Simulation summary

At the a mean-field microkinetic model on optB88-vdW//rev-vdW-DF2 (worse than guessing on published processes) level, ABC-type thermal ALD of Mo on Mo(321) (A = MoCp(CO)2(NO), B = O2, C = H2) (doses: 10 Pa for 2 s then 100 Pa for 10 s then 100 Pa for 10 s, with 5 s purges) (remark: this model missed its lab check; every site acts as a step edge in the model; the model has no sink for the precursor's carbon, so any that stays limits growth; saturation is unsure, as dense layers rebuild the surface; self-limited growth) shows a net Mo growth per cycle (400 °C) of 5.0 atoms/nm².
According to a mean-field microkinetic model on rev-vdW-DF2 (worse than guessing on published processes), thermal ALD of Mo3Si on Si-terminated Mo3Si(110) from Mo(N(CH3)2)4, then SiH3N(CH3)2 (doses: 10 Pa for 2 s then 100 Pa for 10 s, with 5 s purges) (remark: this model missed its lab check; growth from the precursor alone may be false; the model has no sink for the precursor's carbon, so any that stays limits growth; saturation is unsure, as dense layers rebuild the surface; self-limited growth, off the film's composition, with solid C favoured; the precursor alone deposits more if its residues can form a compound) has a net Mo growth per cycle (300 °C) of 1.0 atoms/nm², a net Si growth per cycle (300 °C) of 2.0 atoms/nm², a net Mo growth per cycle (400 °C) of 1.3 atoms/nm² and a net Si growth per cycle (400 °C) of 2.6 atoms/nm².
At the a mean-field microkinetic model on RPBE//rev-vdW-DF2 (worse than guessing on published processes) level, thermal-mode ALD of MoSi2, step 1 Mo(C6H6)2, step 2 Si2Cl6, step 3 H2, on the Si-terminated tetragonal MoSi2(112) growth surface (doses: 10 Pa for 2 s then 100 Pa for 10 s then 100 Pa for 10 s, with 5 s purges) (remark: this model missed its lab check; the model has no sink for the precursor's carbon, so any that stays limits growth; some by-products' volatility is assumed; no growth of MoSi2; that may be false, as this functional puts deposition too far uphill) shows a net Mo growth per cycle (400 °C) of 0.00 atoms/nm² and a net Si growth per cycle (400 °C) of 0.00 atoms/nm².